First-principles data

According to r²SCAN0, Al4As3Sb (P-4m2) has a calculated lowest direct bandgap of 2.495 eV.